Relaxed structures from a DFT study of La on Sn's site in Zn2SnO4 (P4122)

They can include metastable forms and reference structures, such as a clean host or a free molecule. Learned potentials proposed many of the starting structures, and made any amorphous part.

A periodic cell (LaO64Sn15Zn32, charge -1), relaxed in r2SCAN:
112
Lattice="6.133 6.133 -8.6148 6.133 -6.133 -8.6148 -6.133 6.133 -8.6148" pbc="T T T"
Zn 4.765 6.146 -23.702
O 6.04 4.558 -23.603
O 4.543 3.225 -21.628
O 4.561 6.089 -21.595
O 7.699 3.211 -21.464
Zn 6.121 4.766 -21.534
O 2.932 4.565 -19.465
O 6.191 4.582 -19.452
Sn 7.547 3.071 -19.394
O 6.166 1.573 -19.347
O 9.038 1.59 -19.308
O 2.94 7.719 -19.298
Zn 4.589 4.55 -18.288
O 1.416 2.988 -17.354
O 7.728 0.076 -17.294
O 7.727 2.947 -17.324
O 1.558 6.185 -17.288
O 1.572 9.016 -17.313
O 10.668 0.074 -17.17
La 3.066 1.155 -17.232
Zn 6.154 1.402 -17.207
Sn 9.199 1.457 -17.232
O 4.573 6.185 -17.176
Sn 3.066 7.537 -17.232
O 4.715 2.988 -17.113
Zn 1.542 4.549 -16.178
Zn 1.478 10.63 -16.146
O 9.359 1.589 -15.156
O 3.192 7.718 -15.167
O -0.034 1.573 -15.12
O 6.131 1.597 -15.094
Sn -1.415 3.071 -15.071
Sn 4.715 3.077 -15.076
Zn -1.387 6.132 -15.081
Zn 4.755 6.139 -15.079
O -0.078 7.709 -15.131
Sn -1.465 9.203 -15.074
O 3.174 -1.566 -15.02
O 6.103 -1.604 -14.967
O 9.321 -1.566 -14.995
Zn 4.862 0.02 -15.01
O -0.059 4.581 -15.012
O 3.199 4.564 -14.999
O 6.088 4.591 -15.002
O 3.309 1.573 -14.93
Zn 1.593 1.579 -13.972
Zn 7.734 1.578 -13.977
Zn 1.547 7.696 -14.006
O 4.512 -2.925 -13.029
O -1.567 3.21 -13.001
O 4.582 3.249 -12.992
O -1.557 6.077 -12.989
O 4.558 6.096 -12.991
O 7.681 -2.884 -12.86
Sn 3.054 -1.421 -12.939
Zn 6.139 -1.386 -12.911
Sn 9.191 -1.418 -12.92
O 1.556 -0.055 -12.861
O 4.58 -0.079 -12.941
O 7.707 -0.036 -12.858
Sn -3.055 4.711 -12.911
Sn 3.072 4.715 -12.929
Zn 6.126 4.744 -12.94
Zn 0.011 4.766 -12.93
O 1.571 6.089 -12.869
O 1.588 3.224 -12.836
O 7.752 3.207 -12.821
Zn 4.597 1.582 -11.873
Zn -1.594 7.711 -11.879
Zn 4.53 7.711 -11.874
Zn -1.547 1.563 -11.843
O 2.92 -1.578 -10.862
O 6.161 4.528 -10.883
O 0.091 4.558 -10.861
O 2.942 4.568 -10.854
O -3.311 7.706 -10.922
O 6.134 -4.536 -10.758
Sn 7.549 -3.054 -10.777
O 6.176 -1.542 -10.849
Zn 1.387 -0.001 -10.768
Zn 7.509 0.006 -10.771
Sn 1.464 3.07 -10.776
Sn 7.579 3.08 -10.759
O -3.177 4.569 -10.829
Zn 1.367 6.146 -10.762
O 0.077 1.575 -10.717
O 2.947 1.581 -10.69
O 6.201 1.576 -10.718
Zn 4.576 -1.558 -9.708
Zn -1.48 4.496 -9.703
Zn 4.595 4.601 -9.686
O -4.893 5.964 -8.77
O 1.571 0.061 -8.67
O 1.58 2.936 -8.704
Zn 6.109 -4.733 -8.647
O 4.561 0.061 -8.565
Zn 0.003 1.37 -8.613
Sn 3.066 1.44 -8.617
Zn 6.13 1.371 -8.619
O 4.538 -3.186 -8.527
O -1.572 2.882 -8.536
O 4.552 2.936 -8.53
O -1.242 5.963 -8.467
Zn 1.535 4.603 -7.55
Zn 1.557 -1.558 -7.526
O -0.069 1.576 -6.516
O 3.186 1.581 -6.545
Sn -1.447 3.08 -6.476
O 3.212 -1.579 -6.372
Zn 1.536 1.582 -5.362
O 1.551 -0.08 -4.295
Zn 1.268 0.02 -2.228

A periodic cell (LaO64Sn15Zn32, charge +1), relaxed in r2SCAN with forces of up to 0.13 eV/Å left:
112
Lattice="6.133 6.133 -8.6148 6.133 -6.133 -8.6148 -6.133 6.133 -8.6148" pbc="T T T"
Zn 4.839 6.149 -23.74
O 4.566 3.217 -21.646
Sn 3.101 4.728 -21.569
O 4.616 6.086 -21.647
Zn 6.146 4.728 -21.541
O 7.705 3.175 -21.426
Zn 4.59 7.675 -20.48
O 2.936 4.55 -19.496
O 2.826 1.63 -19.435
Sn 7.534 3.057 -19.371
O 6.182 4.565 -19.444
O 6.119 1.566 -19.253
O 9.022 1.562 -19.28
O 2.949 7.699 -19.323
Zn 4.591 4.58 -18.308
O 1.161 3.207 -17.456
O 7.611 0.097 -17.251
O 7.715 2.952 -17.297
O 1.557 6.2 -17.33
O 1.583 8.984 -17.34
O 10.734 0.118 -17.216
Sn 9.152 1.423 -17.212
Zn 6.183 1.578 -17.16
O 4.573 6.161 -17.159
Sn 3.078 7.522 -17.249
La 2.834 1.737 -17.03
O 4.761 3.029 -17.029
Zn 1.494 4.691 -16.132
Zn 1.613 10.432 -16.012
O 0.071 1.589 -15.279
O 9.394 1.562 -15.164
O 3.193 7.688 -15.166
O 5.998 -1.513 -15.09
O 6.087 1.515 -15.122
Sn -1.391 3.066 -15.101
Zn 4.751 6.125 -15.074
Zn -1.382 6.162 -15.074
O -0.05 7.719 -15.14
Sn -1.437 9.209 -15.097
O -0.035 10.696 -15.052
O 9.36 -1.549 -15.031
Zn 4.666 0.022 -14.967
O 3.184 4.497 -14.988
O -0.072 4.597 -14.99
O 3.205 -1.64 -14.881
Sn 4.801 3.092 -14.939
O 6.122 4.613 -14.948
O 3.346 1.584 -14.799
Zn 7.743 1.561 -14.004
Zn 1.556 7.675 -13.993
Zn 1.564 1.543 -13.885
O 4.575 -2.959 -12.984
O 7.696 -2.865 -12.953
Zn 6.154 -1.324 -13.003
O -1.556 3.174 -13.049
O -1.581 6.066 -12.986
O 4.534 6.087 -12.981
O 4.567 -0.081 -12.902
O 7.736 -0.041 -12.896
O 7.691 3.196 -12.874
O 4.611 3.287 -12.893
Sn 3.045 4.709 -12.91
Zn -0.021 4.762 -12.905
Sn 3.09 -1.47 -12.844
O 1.567 -0.1 -12.836
O 1.561 3.22 -12.807
Zn 6.128 4.838 -12.843
O 1.544 6.078 -12.844
Zn -1.61 7.692 -11.863
Zn 4.521 7.682 -11.852
Zn 4.568 1.566 -11.833
O -3.171 4.49 -10.971
Sn 7.504 -3.013 -10.911
O 6.143 -1.512 -10.944
O 2.906 -1.599 -10.806
Zn 1.359 0.002 -10.757
Zn 7.501 0.011 -10.805
Sn 7.586 3.064 -10.797
O 0.056 4.566 -10.805
O 2.922 4.581 -10.829
O 0.058 1.581 -10.713
O 2.922 1.584 -10.685
O 6.199 1.59 -10.737
Sn 1.444 3.075 -10.744
O 6.298 4.654 -10.742
Zn 1.335 6.146 -10.749
Zn -1.58 4.349 -9.817
Zn 4.595 -1.5 -9.72
Zn 4.606 4.59 -9.71
Zn 5.916 -4.487 -8.807
O 1.569 0.075 -8.671
O 1.58 2.939 -8.684
O -3.772 5.63 -8.676
O 4.581 0.085 -8.566
Zn -0.001 1.368 -8.609
Sn 3.072 1.446 -8.622
Zn 6.136 1.401 -8.638
O -2.267 5.727 -8.576
O 4.45 -3.148 -8.548
O -1.568 2.854 -8.521
O 4.559 2.95 -8.55
Zn 1.558 -1.523 -7.537
Zn 1.542 4.579 -7.527
O 3.215 1.586 -6.558
O -0.06 1.564 -6.512
O 3.226 -1.593 -6.425
Sn -1.438 3.045 -6.442
Zn 1.568 1.564 -5.412
Sn 3.059 -1.465 -4.389
O 1.589 -0.06 -4.308
Zn 1.541 0.037 -2.248
O 0.073 1.526 -2.15

A periodic cell (LaO64Sn15Zn32, charge +1, atomic moments summing to 1.8 μB), relaxed in r2SCAN:
112
Lattice="6.133 6.133 -8.6148 6.133 -6.133 -8.6148 -6.133 6.133 -8.6148" pbc="T T T"
Zn 4.753 6.15 -23.697
O 6.041 4.566 -23.602
O 4.534 3.224 -21.626
O 4.563 6.092 -21.598
O 7.694 3.207 -21.464
Zn 6.117 4.762 -21.532
O 2.929 4.545 -19.467
O 6.186 4.578 -19.458
Sn 7.543 3.07 -19.395
O 6.153 1.567 -19.323
O 9.036 1.592 -19.308
O 2.946 7.712 -19.298
Zn 4.592 4.554 -18.292
O 1.428 2.969 -17.354
O 7.723 0.084 -17.287
O 7.72 2.95 -17.32
O 1.554 6.175 -17.298
O 1.576 9.019 -17.314
O 10.672 0.082 -17.176
La 3.067 1.152 -17.232
Zn 6.174 1.424 -17.196
Sn 9.198 1.465 -17.232
O 4.576 6.175 -17.165
Sn 3.065 7.524 -17.233
O 4.704 2.97 -17.114
Zn 1.539 4.552 -16.173
Zn 1.472 10.612 -16.139
O 9.361 1.591 -15.156
O 3.186 7.713 -15.167
O -0.021 1.566 -15.142
O 6.128 1.6 -15.095
Sn -1.411 3.068 -15.07
Sn 4.718 3.082 -15.074
Zn -1.388 6.133 -15.087
Zn 4.75 6.152 -15.075
O -0.081 7.71 -15.135
Sn -1.466 9.203 -15.076
O 6.08 -1.561 -14.975
O 9.322 -1.559 -14.993
O 3.174 -1.549 -15.027
Zn 4.845 0.04 -14.98
O 3.202 4.545 -14.997
O -0.054 4.577 -15.007
O 6.096 4.6 -14.989
O 3.322 1.547 -14.918
Zn 1.578 1.574 -13.958
Zn 7.738 1.573 -13.972
Zn 1.536 7.694 -14.007
O 4.521 -2.918 -13.036
O -1.562 3.206 -13.001
O 4.607 3.255 -12.979
Zn 6.126 4.712 -12.951
O -1.559 6.073 -12.99
O 4.572 6.086 -12.994
O 7.657 -2.879 -12.875
Sn 3.043 -1.432 -12.939
Zn 6.139 -1.423 -12.9
Sn 9.195 -1.409 -12.92
O 1.558 -0.059 -12.86
O 4.6 -0.09 -12.948
O 7.691 -0.047 -12.857
Sn -3.045 4.7 -12.91
Sn 3.069 4.724 -12.928
Zn 0.016 4.762 -12.931
O 1.568 6.092 -12.866
O 1.597 3.224 -12.838
O 7.743 3.214 -12.815
Zn 4.599 1.574 -11.854
Zn -1.579 7.706 -11.894
Zn 4.526 7.706 -11.879
Zn -1.536 1.561 -11.841
O 2.92 -1.579 -10.866
O 6.169 -1.535 -10.862
O 0.092 4.565 -10.861
O 2.942 4.574 -10.856
O 6.182 4.569 -10.878
O -3.324 7.68 -10.933
O 6.137 -4.533 -10.757
Sn 7.547 -3.05 -10.78
Zn 1.388 0.001 -10.763
Zn 7.514 0.018 -10.774
Sn 1.466 3.07 -10.773
Sn 7.6 3.077 -10.754
O -3.176 4.585 -10.822
Zn 1.38 6.149 -10.766
O 0.08 1.576 -10.714
O 2.95 1.582 -10.693
O 6.205 1.592 -10.718
Zn 4.563 -1.548 -9.703
Zn -1.474 4.477 -9.713
Zn 4.575 4.599 -9.684
O -4.912 5.954 -8.802
Zn 6.088 -4.713 -8.656
O 1.57 0.065 -8.67
O 1.579 2.944 -8.701
O 4.562 0.064 -8.565
Zn 0.005 1.374 -8.615
Sn 3.066 1.443 -8.619
Zn 6.127 1.375 -8.618
O 4.547 -3.186 -8.531
O -1.578 2.885 -8.536
O 4.553 2.943 -8.533
O -1.224 5.951 -8.431
Zn 1.557 4.601 -7.551
Zn 1.569 -1.546 -7.532
O -0.074 1.594 -6.517
O 3.184 1.582 -6.544
Sn -1.469 3.077 -6.482
O 3.213 -1.579 -6.369
Zn 1.535 1.571 -5.383
O 1.533 -0.089 -4.287
Zn 1.285 0.037 -2.253

A periodic cell (LaO64Sn15Zn32, atomic moments summing to 0.9 μB), relaxed in r2SCAN:
112
Lattice="6.133 6.133 -8.6148 6.133 -6.133 -8.6148 -6.133 6.133 -8.6148" pbc="T T T"
Zn 4.758 6.149 -23.705
O 6.037 4.563 -23.607
O 4.533 3.225 -21.63
O 4.559 6.093 -21.6
O 7.696 3.211 -21.467
Zn 6.116 4.766 -21.535
O 2.926 4.558 -19.472
O 6.185 4.58 -19.455
Sn 7.544 3.072 -19.398
O 6.157 1.572 -19.338
O 9.035 1.593 -19.312
O 2.94 7.72 -19.301
Zn 4.584 4.554 -18.296
O 1.43 2.975 -17.355
O 7.721 0.082 -17.295
O 7.721 2.951 -17.325
O 1.554 6.184 -17.297
O 1.573 9.024 -17.316
O 10.667 0.079 -17.176
La 3.061 1.145 -17.237
Zn 6.165 1.422 -17.205
Sn 9.195 1.459 -17.235
O 4.571 6.183 -17.175
Sn 3.063 7.533 -17.236
O 4.693 2.975 -17.121
Zn 1.539 4.553 -16.179
Zn 1.472 10.62 -16.14
O 9.358 1.593 -15.159
O 3.186 7.72 -15.17
O -0.029 1.572 -15.135
O 6.127 1.605 -15.098
Sn -1.415 3.072 -15.072
Sn 4.713 3.085 -15.081
Zn -1.387 6.134 -15.088
Zn 4.751 6.15 -15.079
O -0.081 7.712 -15.136
Sn -1.468 9.205 -15.077
O 3.172 -1.55 -15.027
O 6.081 -1.571 -14.983
O 9.317 -1.563 -14.998
Zn 4.852 0.04 -14.984
O -0.058 4.58 -15.016
O 3.197 4.556 -15.001
O 6.087 4.597 -15.007
O 3.316 1.558 -14.93
Zn 1.583 1.581 -13.969
Zn 7.735 1.578 -13.978
Zn 1.54 7.696 -14.009
O 4.515 -2.917 -13.037
O -1.569 3.21 -13.003
O 4.592 3.254 -12.99
Zn 6.124 4.727 -12.954
O -1.56 6.078 -12.993
O 4.563 6.093 -12.995
O 7.663 -2.879 -12.872
Sn 3.045 -1.422 -12.939
Zn 6.134 -1.407 -12.904
Sn 9.19 -1.409 -12.926
O 1.554 -0.053 -12.864
O 4.588 -0.082 -12.942
O 7.693 -0.04 -12.863
Sn -3.052 4.71 -12.916
Sn 3.067 4.722 -12.931
Zn 0.011 4.768 -12.934
O 1.567 6.093 -12.87
O 1.591 3.226 -12.841
O 7.744 3.216 -12.82
Zn 4.594 1.583 -11.864
Zn -1.589 7.71 -11.889
Zn 4.524 7.71 -11.88
Zn -1.544 1.563 -11.845
O 2.917 -1.576 -10.866
O 6.17 -1.539 -10.854
O 0.088 4.562 -10.862
O 2.94 4.571 -10.859
O 6.173 4.556 -10.875
O -3.321 7.693 -10.928
O 6.132 -4.529 -10.761
Sn 7.547 -3.05 -10.781
Zn 1.381 0.001 -10.768
Zn 7.505 0.015 -10.777
Sn 1.461 3.071 -10.779
Sn 7.587 3.083 -10.759
O -3.18 4.583 -10.828
Zn 1.368 6.148 -10.766
O 0.075 1.578 -10.717
O 2.945 1.584 -10.694
O 6.201 1.59 -10.721
Zn 4.566 -1.55 -9.706
Zn -1.481 4.485 -9.717
Zn 4.577 4.602 -9.686
O -4.905 5.965 -8.784
Zn 6.09 -4.716 -8.657
O 1.568 0.066 -8.673
O 1.577 2.941 -8.706
O 4.559 0.066 -8.568
Zn 0.001 1.373 -8.616
Sn 3.063 1.444 -8.622
Zn 6.126 1.376 -8.621
O 4.539 -3.184 -8.531
O -1.579 2.89 -8.54
O 4.55 2.941 -8.534
O -1.236 5.963 -8.454
Zn 1.545 4.605 -7.558
Zn 1.563 -1.547 -7.533
O -0.074 1.592 -6.519
O 3.183 1.583 -6.548
Sn -1.463 3.083 -6.484
O 3.211 -1.577 -6.374
Zn 1.535 1.577 -5.378
O 1.54 -0.083 -4.298
Zn 1.267 0.036 -2.255

A periodic cell (LaO64Sn15Zn32, charge +1), relaxed in r2SCAN:
112
Lattice="6.133 6.133 -8.6148 6.133 -6.133 -8.6148 -6.133 6.133 -8.6148" pbc="T T T"
Zn 4.768 6.132 -23.7
O 6.026 4.546 -23.58
O 4.519 3.23 -21.622
O 4.557 6.106 -21.628
Zn 6.097 4.751 -21.514
O 7.684 3.211 -21.434
O 2.927 4.656 -19.57
Sn 1.565 3.081 -19.416
Sn 7.545 3.064 -19.37
O 6.178 4.57 -19.423
O 9.046 1.587 -19.295
O 2.943 7.742 -19.31
O 6.125 1.587 -19.247
Zn 4.533 4.78 -18.439
O 7.684 2.907 -17.303
O 1.566 6.231 -17.295
O 1.565 9.032 -17.331
O 10.622 0.011 -17.161
La 3.066 0.859 -17.224
Zn 6.235 1.229 -17.202
Sn 9.198 1.438 -17.231
O 2.309 3.279 -17.248
O 3.821 3.28 -17.214
O 4.563 6.231 -17.168
Sn 3.065 7.588 -17.232
Zn 7.681 4.566 -16.146
Zn 1.449 10.553 -16.095
Zn 1.597 4.78 -16.023
O 0.005 1.587 -15.217
O 9.35 1.586 -15.167
O 6.042 1.664 -15.227
O 3.188 7.742 -15.153
Sn -1.414 3.064 -15.093
O 5.992 4.53 -15.113
Zn -1.388 6.128 -15.089
Zn 4.748 6.166 -15.051
O -0.066 7.696 -15.124
Sn -1.464 9.176 -15.064
O 3.175 -1.547 -15.013
O 3.269 1.536 -14.97
Sn 4.566 3.082 -15.045
O -0.048 4.57 -15.04
O 6.117 -1.608 -14.932
Zn 4.908 0.01 -14.937
O 3.203 4.657 -14.891
Zn 1.564 1.576 -13.951
Zn 7.692 1.606 -14.029
Zn 1.547 7.707 -13.988
O 4.525 -2.913 -12.992
Sn 9.162 -1.378 -13.008
O -1.554 3.209 -13.029
O 4.569 3.235 -12.986
Zn 6.136 4.704 -13
O -1.541 6.07 -12.996
O 7.695 -2.901 -12.86
Sn 3.04 -1.42 -12.923
O 1.538 -0.062 -12.852
O 4.589 -0.091 -12.908
O 7.654 -0.017 -12.919
O 7.738 3.219 -12.855
Sn -3.043 4.711 -12.925
Zn 0.033 4.751 -12.948
O 4.61 6.117 -12.929
Zn 6.128 -1.432 -12.843
O 1.611 3.232 -12.84
Sn 3.101 4.757 -12.838
O 1.573 6.107 -12.833
Zn -1.549 1.575 -11.859
Zn -1.57 7.707 -11.895
Zn 4.584 1.576 -11.842
O 0.103 4.546 -10.882
O 6.149 4.526 -10.914
O -3.272 7.666 -10.871
O 2.918 -1.589 -10.844
Zn 1.384 -0.005 -10.758
Zn 7.516 0.033 -10.797
Sn 1.462 3.044 -10.783
Sn 7.572 3.088 -10.779
O 2.942 4.545 -10.809
O -3.178 4.585 -10.835
Zn 1.362 6.132 -10.762
O 6.272 -1.604 -10.733
O 0.064 1.563 -10.723
O 2.939 1.559 -10.687
O 6.207 1.574 -10.73
O 6.222 -4.471 -10.621
Zn -1.452 4.421 -9.751
Zn 4.581 -1.567 -9.701
Zn 4.606 4.538 -9.677
O -4.955 5.876 -8.775
O 1.561 0.044 -8.665
O 1.57 2.901 -8.709
O 1.64 6.144 -8.685
Zn 6.028 -4.905 -8.648
O 4.568 0.044 -8.568
Zn 0.011 1.381 -8.602
Sn 3.065 1.412 -8.617
Zn 6.118 1.381 -8.632
O 4.58 -3.226 -8.546
O -1.568 2.899 -8.516
O 4.56 2.901 -8.523
O -1.179 5.876 -8.456
Zn 1.525 4.539 -7.555
O -0.076 1.575 -6.503
O 3.192 1.558 -6.546
Sn -1.442 3.09 -6.453
O 3.212 -1.59 -6.389
O 3.188 4.544 -6.422
Zn 1.546 1.574 -5.391
O 1.543 -0.091 -4.323
Zn -1.56 1.607 -3.203
Zn 1.232 0.009 -2.29

A periodic cell (LaO160Sn39Zn80, charge -1), relaxed in r2SCAN:
280
Lattice="6.133 12.266 -8.6148 6.133 12.266 8.6148 12.266 -6.133 -8.6148" pbc="T T T"
Zn 17.035 6.134 -15.082
O 18.36 7.696 -15.115
O 16.8 3.194 -12.99
O 16.824 6.074 -12.972
O 16.828 9.338 -13.003
Sn 15.325 4.702 -12.921
O 13.826 6.076 -12.866
O 13.862 9.328 -12.851
Zn 18.404 10.89 -12.919
O 19.971 9.357 -12.821
Zn 16.851 7.694 -11.852
O 15.186 4.557 -10.85
O 12.351 10.676 -10.868
O 15.204 10.68 -10.86
Zn 13.64 -0.009 -10.767
Sn 13.697 3.061 -10.772
O 12.324 4.563 -10.823
Zn 13.639 6.126 -10.767
Sn 13.718 9.185 -10.783
Sn 19.835 9.207 -10.761
O 18.46 10.705 -10.814
Zn 19.78 12.27 -10.768
O 12.322 1.566 -10.715
O 15.189 1.577 -10.687
O 12.33 7.695 -10.718
O 15.203 7.7 -10.687
O 18.461 7.702 -10.71
O 18.463 13.837 -10.716
O 21.335 13.851 -10.687
Zn 10.71 4.561 -9.693
Zn 16.832 4.58 -9.697
Zn 10.787 10.624 -9.69
Zn 16.837 10.714 -9.696
O 7.373 12.095 -8.769
O 13.673 -3.138 -8.743
O 13.827 0.064 -8.67
O 13.841 2.927 -8.702
O 13.833 6.191 -8.669
O 7.709 9.008 -8.698
O 13.842 9.063 -8.708
O 13.884 12.326 -8.682
O 19.978 12.329 -8.67
O 19.982 15.193 -8.7
Zn 12.234 -4.737 -8.643
O 10.703 0.051 -8.56
Zn 12.267 1.371 -8.615
Sn 15.329 1.425 -8.62
O 10.709 6.167 -8.555
O 16.83 6.194 -8.561
Sn 9.205 7.531 -8.614
Zn 12.27 7.502 -8.61
Zn 18.399 7.51 -8.611
Sn 15.33 7.569 -8.615
O 16.855 12.331 -8.569
Zn 18.414 13.643 -8.611
Zn 12.302 13.663 -8.582
Sn 15.358 13.707 -8.63
Sn 21.478 13.704 -8.62
O 10.691 2.919 -8.53
O 10.699 9.006 -8.526
O 16.818 9.062 -8.536
O 11.028 12.095 -8.456
O 16.841 15.201 -8.537
Zn 13.813 -1.577 -7.56
Zn 7.689 4.559 -7.54
Zn 13.818 4.569 -7.546
Zn 7.61 10.626 -7.532
Zn 13.802 10.721 -7.546
Zn 19.957 10.712 -7.538
Zn 19.954 16.837 -7.543
O 15.464 1.575 -6.552
O 15.492 13.845 -6.551
O 9.343 -4.557 -6.531
Sn 10.849 -3.07 -6.459
Zn 10.893 -0.006 -6.461
O 9.341 1.572 -6.546
O 12.207 1.565 -6.514
Sn 10.834 3.062 -6.461
Zn 10.89 6.129 -6.454
Zn 17.021 6.135 -6.462
O 6.069 7.696 -6.51
O 9.337 7.699 -6.544
O 12.199 7.692 -6.508
O 15.466 7.712 -6.548
O 18.334 7.705 -6.516
Sn 10.825 9.203 -6.462
Sn 16.959 9.207 -6.467
Zn 17.017 12.271 -6.466
O 18.345 13.837 -6.516
O 21.599 13.836 -6.547
O 12.27 13.855 -6.472
Sn 16.971 15.336 -6.464
Zn 17.018 18.397 -6.462
O 9.343 -1.581 -6.378
O 12.208 -1.561 -6.394
O 9.337 4.548 -6.378
O 12.208 4.562 -6.407
O 15.462 4.553 -6.385
Sn 4.682 9.186 -6.445
O 6.045 10.679 -6.356
O 9.311 10.681 -6.395
O 15.462 10.69 -6.381
O 18.33 10.71 -6.424
Zn 11.011 12.279 -6.385
Sn 10.859 15.34 -6.441
O 15.472 16.819 -6.377
O 18.341 16.837 -6.407
O 21.59 16.813 -6.371
O 12.229 16.858 -6.364
O 12.249 10.644 -6.331
O 9.447 13.838 -6.298
Zn 7.692 1.551 -5.391
Zn 13.827 1.552 -5.39
Zn 7.692 7.685 -5.388
Zn 13.82 7.689 -5.389
Zn 7.721 13.839 -5.35
Zn 13.872 13.822 -5.359
Zn 19.957 13.826 -5.386
Zn 19.96 19.951 -5.393
O 10.706 -0.057 -4.359
O 4.561 3.22 -4.406
O 10.69 3.205 -4.392
O 16.808 3.195 -4.412
O 4.565 6.076 -4.367
O 10.695 6.066 -4.358
O 16.824 6.066 -4.377
O 10.659 9.321 -4.391
O 16.804 9.335 -4.403
O 16.824 12.212 -4.371
O 16.827 15.473 -4.392
O 16.834 18.338 -4.361
O 10.695 18.357 -4.358
Zn 6.146 -1.381 -4.325
Sn 9.208 -1.433 -4.311
O 7.707 -0.061 -4.257
Sn 9.193 4.693 -4.308
Sn 15.329 4.695 -4.312
Zn 6.128 4.757 -4.309
Zn 12.265 4.755 -4.307
O 7.698 6.07 -4.257
O 13.829 6.072 -4.256
O 19.938 9.385 -4.262
Sn 9.189 10.835 -4.32
Zn 12.272 10.843 -4.269
Sn 15.331 10.826 -4.307
Zn 6.119 10.889 -4.287
Zn 18.398 10.903 -4.325
O 10.724 12.168 -4.31
O 19.971 12.222 -4.255
O 10.725 15.518 -4.349
Sn 9.203 16.971 -4.306
Zn 12.264 17.035 -4.286
Sn 15.334 16.964 -4.306
Zn 18.398 17.022 -4.308
O 13.835 -0.052 -4.247
O 7.71 3.197 -4.23
O 13.841 3.203 -4.227
O 7.704 9.331 -4.224
O 13.851 9.319 -4.207
O 7.688 12.201 -4.235
O 13.836 12.197 -4.237
O 13.864 15.467 -4.21
O 19.968 15.474 -4.225
O 13.841 18.343 -4.244
Zn 4.545 1.568 -3.264
Zn 16.792 7.687 -3.253
Zn 10.714 1.562 -3.236
Zn 4.57 7.677 -3.221
Zn 10.701 7.685 -3.231
Zn 10.713 13.835 -3.248
Zn 16.845 13.823 -3.237
Zn 10.72 19.968 -3.233
Zn 16.846 19.959 -3.237
O 2.819 1.573 -2.314
Sn 7.552 3.057 -2.159
Sn 13.704 3.07 -2.156
O 9.056 4.549 -2.241
O 2.931 4.558 -2.238
O 6.194 4.568 -2.222
O 12.325 4.567 -2.209
O 15.196 4.556 -2.239
Zn 7.505 6.125 -2.153
Zn 13.641 6.131 -2.153
Sn 7.564 9.195 -2.157
Sn 19.807 9.208 -2.17
O 6.188 10.696 -2.199
O 9.055 10.681 -2.239
O 12.329 10.689 -2.187
O 15.195 10.679 -2.232
O 18.435 10.725 -2.249
Zn 7.512 12.265 -2.151
Zn 13.645 12.262 -2.152
O 9.06 16.834 -2.23
O 12.338 16.836 -2.19
O 15.2 16.818 -2.233
Zn 13.65 18.402 -2.154
Zn 7.497 -0.005 -2.145
O 6.173 1.559 -2.113
O 9.063 1.58 -2.085
O 6.191 7.695 -2.099
O 9.055 7.702 -2.069
O 12.316 7.697 -2.1
O 15.175 7.698 -2.059
O 18.395 7.723 -2.138
Sn 13.702 9.191 -2.142
O 9.064 13.849 -2.069
O 12.328 13.83 -2.097
O 15.201 13.84 -2.068
Sn 13.704 15.329 -2.148
O 12.335 19.963 -2.1
O 15.205 19.969 -2.067
Sn 13.711 21.47 -2.148
Zn 4.591 4.553 -1.05
Zn 10.7 4.579 -1.088
Zn 16.865 4.587 -1.07
Zn 10.696 10.709 -1.084
Zn 16.855 10.697 -1.079
Zn 10.707 16.844 -1.084
O 7.747 2.932 -0.094
O 7.695 6.185 -0.052
O 7.706 9.056 -0.085
O 13.827 9.055 -0.072
O 7.7 12.324 -0.053
O 13.834 12.319 -0.053
O 7.71 15.195 -0.079
O 13.849 15.181 -0.079
O 13.834 18.435 -0.053
La 3.068 1.17 0.002
O 13.806 6.192 -0.048
Zn 6.131 7.505 0
Zn 12.249 7.513 -0.004
Sn 9.191 7.56 0.001
Sn 15.31 7.563 0.016
Zn 12.267 13.637 -0.002
Sn 9.198 13.7 0.001
Sn 15.337 13.688 -0.001
Zn 12.273 19.768 0.001
O 4.728 2.994 0.132
O 4.568 6.199 0.052
O 10.691 6.188 0.052
O 16.785 6.188 0.069
O 4.546 9.061 0.071
O 10.678 9.059 0.083
O 16.785 9.062 0.093
O 10.696 12.323 0.054
O 10.688 15.194 0.081
O 10.706 18.459 0.051
O 10.695 21.332 0.094
Zn 7.677 4.564 1.078
Zn 7.691 10.703 1.074
Zn 13.829 10.704 1.079
O 6.072 7.702 2.097
O 9.338 7.704 2.069
O 12.201 7.698 2.1
Sn 4.686 9.193 2.137
O 9.333 13.847 2.072
O 12.204 13.83 2.095
Sn 10.829 15.334 2.149
O 3.204 4.559 2.241
Zn 4.755 6.127 2.151
Sn 10.828 9.199 2.154
O 6.063 10.689 2.186
O 9.335 10.681 2.24
O 12.207 10.695 2.2
Zn 10.883 12.262 2.152
O 9.339 16.829 2.232
O 12.208 16.83 2.202
Zn 10.888 18.393 2.152
Zn 7.692 7.683 3.226
Zn 7.683 13.835 3.251
O 10.692 9.334 4.221
O 10.709 12.197 4.237
Zn 6.124 10.842 4.27
Sn 9.205 10.835 4.321
O 7.67 12.169 4.314
Sn 9.195 16.967 4.309
O 7.737 9.321 4.394
O 6.151 10.645 6.333
O 9.088 10.683 6.398
Zn 7.388 12.281 6.388
